{"compound": "(10-10) 180° domain wall in wurtzite CuBr", "system": "the zigzag inversion boundary IDB*", "method": "HSE06 on r2SCAN+rVV10 geometries", "remark": "not checked against measurements; the functionals may have ended in unlike forms of the wall; a lower form on the path isn't counted", "domain wall formation energy (DWE) [mJ/m²]": 180}